| Formula | Case | Theory | Remark | Anisotropic ¹⁸⁷Re hyperfine constant b (A∥ = a + 2b) [MHz] |
|---|---|---|---|---|
| tetragonal strontium titanium trioxide | Re atom occupying a Ti lattice site (Re_Ti), charge +2, spin 1/2, about C1 symmetry, nucleus: Re with 6 O at 1.84 to 1.96 Å, part of the defect and with the most spin | DD-PBE0 on HSE06 geometries | transition-metal guests' couplings missed their lab check; some of the distortion may be the host's own; the orbital term is left out, and may be large | -220 |
| periclase (magnesium monoxide) | Re atom occupying a Mg lattice site (Re_Mg), charge +2, spin 3/2, about Oh symmetry, nucleus: Re with 6 O at 2.04 Å, part of the defect and with the most spin | PBEsol on HSE06 geometries | transition-metal guests' couplings missed their lab check; the orbital term is left out, and may be large | 0.00 |